With ωB97X-D3(BJ), we obtain for gaseous Y(NMe2)3⁺ (doublet, cation of: tris(dimethylamido)yttrium) a net Hirshfeld charge on the Y atom of 0.91 e, a Hirshfeld charge of the most electron-rich dimethylamido ligand of -0.13 e, a most positive Hirshfeld fragment charge of a dimethylamido (NMe2) ligand of 0.35 e, a Hirshfeld spin density on Y of 0.01, a minimum Hirshfeld spin population on a single dimethylamido ligand of 0.00 and a highest sum of Hirshfeld atomic spin populations over one dimethylamido ligand of 0.95.